First-principles data

| crystal | case | theory | remark | result |
|---|---|---|---|---|
| wurtzite GaN co-doped with Ca (16.7% of cation sites) and Si (16.7% of cation sites) | (0001) film, 0% biaxial strain, one Ga32Ca8Si8N48 SQS | r2SCAN | not checked against measurements | lattice constant a 3.241 Å; lattice constant c 5.217 Å |
| rutile TiO2 with 1 Mg for Ti and 1 O vacancy in 8 formula units | lowest arrangement found, (101) film clamped to the lattice of MoO2, space group P1, the ideal rutile cell's axes | r²SCAN+rVV10 | not checked against measurements; for one orientation of the dopants; the film keeps a shear from its dopants' order | lattice constant a 4.620 Å; lattice constant b 4.849 Å; lattice constant c 2.951 Å |